Simulation summary

h-BN (P63/mmc), Mg on B's site next to N on B's site, at the measured lattice, charge 0, spin 1/2, about C1 symmetry, nucleus: Mg with 4 N at 1.88 to 2.20 Å, part of the defect, 2.83 Å from the atom with the most spin by DD-PBE0 on HSE06 geometries (remark: the isotropic part lacks core polarization) -> isotropic part of the ²⁵Mg hyperfine tensor -2.44 MHz, b(²⁵Mg) = (A∥ − a)/2 -0.45 MHz
monoclinic HfO2 (P21/c), Mg on Hf's site next to Nb on Hf's site, charge -2, spin 1/2, about C1 symmetry, nucleus: Mg with 6 O at 2.05 to 2.28 Å, part of the defect, 3.78 Å from the atom with the most spin by hybrid DFT (HSE06) (remark: the isotropic part lacks core polarization) -> isotropic part of the ²⁵Mg hyperfine tensor -0.99 MHz, b(²⁵Mg) = (A∥ − a)/2 -0.14 MHz
alpha-GaN, substitutional magnesium impurity at the gallium site complexed with a substitutional cadmium impurity at the gallium site, charge -1, spin 1/2, about Cs symmetry, nucleus: Mg with 4 N at 2.02 to 2.05 Å, part of the defect, 2.05 Å from the atom with the most spin by PBEsol on HSE06 geometries (remark: the isotropic part lacks core polarization) -> isotropic part of the ²⁵Mg hyperfine tensor 2.57 MHz, b(²⁵Mg) = (A∥ − a)/2 -0.42 MHz
rock salt MgO, substitutional nitrogen impurity at the oxygen site complexed with a substitutional lithium impurity at the magnesium site, charge +3, spin 1/2, about Cs symmetry, nucleus: Mg with 5 O at 1.95 to 2.14 Å and 1 N at 2.34 Å, 2.34 Å from the atom with the most spin, mean of 2 alike by DD-PBE0 on HSE06 geometries (remark: the isotropic part lacks core polarization) -> isotropic part of the ²⁵Mg hyperfine tensor 1.84 MHz, b(²⁵Mg) = (A∥ − a)/2 0.17 MHz
cubic InP (F-43m), phosphorus-on-indium antisite complexed with a substitutional magnesium impurity at the indium site, charge 0, spin 1/2, about C1 symmetry, nucleus: Mg with 4 P at 2.50 to 2.64 Å, part of the defect, 4.78 Å from the atom with the most spin by hybrid DFT (HSE06) (remark: the isotropic part lacks core polarization) -> isotropic part of the ²⁵Mg hyperfine tensor 0.33 MHz, b(²⁵Mg) = (A∥ − a)/2 -0.03 MHz
w-AlN, substitutional sulfur impurity at the nitrogen site complexed with a substitutional magnesium impurity at the aluminum site, charge +1, spin 1/2, about Cs symmetry, nucleus: Mg with 4 N at 1.97 to 2.41 Å and 1 S at 2.35 Å, part of the defect, 2.12 Å from the atom with the most spin by PBEsol on HSE06 geometries (remark: the isotropic part lacks core polarization) -> isotropic part of the ²⁵Mg hyperfine tensor 1.57 MHz, b(²⁵Mg) = (A∥ − a)/2 -1.35 MHz
α-Al2O3 (R-3c), Mg on Al's site next to N on O's site, charge +1, spin 1/2, about C1 symmetry, nucleus: Mg with 5 O at 1.85 to 2.22 Å and 1 N at 2.15 Å, part of the defect, 2.15 Å from the atom with the most spin by hybrid DFT (HSE06) (remark: the isotropic part lacks core polarization) -> isotropic part of the ²⁵Mg hyperfine tensor 2.64 MHz, b(²⁵Mg) = (A∥ − a)/2 -0.48 MHz
C (Fd-3m), Mg on C's site next to O on C's site, charge 0, spin 1, about Cs symmetry, nucleus: Mg with 1 O at 1.73 Å and 10 C at 1.83 to 2.59 Å, part of the defect, 2.43 Å from the atom with the most spin by DD-PBE0 on HSE06 geometries (remark: the ground state is unsure; the isotropic part lacks core polarization) -> isotropic part of the ²⁵Mg hyperfine tensor 3.51 MHz, b(²⁵Mg) = (A∥ − a)/2 -2.34 MHz
zinc blende GaP (F-43m), vacant phosphorus site complexed with a substitutional magnesium impurity at the gallium site, charge -1, spin 1/2, about Cs symmetry, nucleus: Mg with 3 P at 2.52 to 2.55 Å, part of the defect, 3.28 Å from the atom with the most spin by r2SCAN on HSE06 geometries (remark: the isotropic part lacks core polarization) -> isotropic part of the ²⁵Mg hyperfine tensor 2.15 MHz, b(²⁵Mg) = (A∥ − a)/2 -0.51 MHz